According to r²SCAN, tetragonal ordered Sr₀.₅Ca₀.₅ZnCl₄ (I4̄, no. 82) (remark: doubtful: it includes the strain energy of another functional's geometry) has an energy of mixing from SrZnCl4 and CaZnCl4 in the I41/a structure of 2.809 meV/atom.